Computed values

compound	symmetry	case	method	result
cubic ordered Mg0.25Cd0.75S	P-43m	biaxial ε_∥ = -2.4%, (001) plane	PET-OMat-S (machine-learned potential)	softest optical mode frequency at q = 0 (negative if unstable) 51.09 cm-1
tetragonal ZrCu4S4	I-42m	+1.6% (110) biaxial strain, out-of-plane dimension fixed	HISS	calculated lowest direct bandgap 3.358 eV